{"compound": "hexagonal ordered Zr₀.₅Ti₀.₅Re₂", "space_group": "P6₃mc", "method": "DFT (LDA)", "density of states within about 0.4 eV of the Fermi energy [states/eV per atom]": 1.057}
{"compound": "GeSi4C", "space_group": "P3m1", "system": "(11-20) surface, 7.3 Å film", "method": "DFT-PBE", "theoretical bandgap [eV]": 0.00}